DFT results

ordered ScSbSe1.5Te1.5 (Pm, monoclinic) / r²SCAN (remark: doubtful: the cells may differ in a second way, such as a distortion that only some of them made, so their differences needn't come from the stated change) / average distance from the Sc site to its 6 nearest neighbors: 2.926 Å
RhCo2Ni8 (C2/m, monoclinic) / GGA-PBEsol / calculated energy gap: 0.00 eV
VSiSe (P4/nmm, tetragonal) / r2SCAN+rVV10 / ρ_calc: 5.246 g cm⁻³ / nearest-neighbor distance averaged over all atoms: 2.492 Å / a-axis lattice constant: 3.335 Å / unit-cell parameter c: 8.995 Å / average distance from the V site to its 8 nearest neighbors: 2.560 Å
In8Al (I4/mmm) / HSE / volume: 25.6 Å³/atom